- first intermediate in the aqueous oxidation of the Si-Si bond of Si(OH)3-Si(GeH3)3 (a cluster model of SiGe) by peracetic acid, 3 further explicit waters, etchant at 1 mol/L, multistep oxidation; at this point: adduct: B3LYP-D4/C-PCM Si-Si distance (bond to the leaving group) 2.377 Å
- second transition structure for HO₂⁻ oxidation of the Si-Si bond in water, SiH(SiH₃)₂-SiH₃ cluster model of silicon, 1 further explicit water, etchant at 1 mol/L, multistep oxidation; at this point: Si-O forms, Si-Si breaks and O-O breaks: B3LYP-D4/C-PCM Si-Si distance (bond to the leaving group) 2.514 Å, magnitude of the imaginary frequency 301 cm-1, Si-O distance (forming bond) 2.592 Å, angle between the forming bond and the bond to the leaving group 40 degrees
- intermediate in the aqueous oxidation of the Si-Si bond of SiF-Si at a corner of a ten-atom cage cut from silicon and capped with H, as on a (111) face (a cluster model of silicon) by H2O2 with NH3, 3 further explicit waters, etchant at 1 mol/L, its parts already together, multistep oxidation; at this point: adduct: B3LYP-D4/C-PCM Si-Si distance (bond to the leaving group) 2.482 Å, Si-O distance (new bond) 1.850 Å, angle between the new bond and the bond to the leaving group 170 degrees
- first transition state in the aqueous oxidation of the Si-Si bond of Si(OH)F-Si on an edge of a ten-atom cage cut from silicon and capped with H, as on a (100) face (a cluster model of silicon) by H2SO5, 3 further explicit waters, etchant at 1 mol/L, its parts already together, multistep oxidation; at this point: Si-O forms and H transfer: B3LYP-D4/C-PCM Si-Si distance (bond to the leaving group) 2.365 Å, magnitude of the imaginary frequency 561 cm-1, Si-O distance (forming bond) 2.028 Å, angle between the forming bond and the bond to the leaving group 85 degrees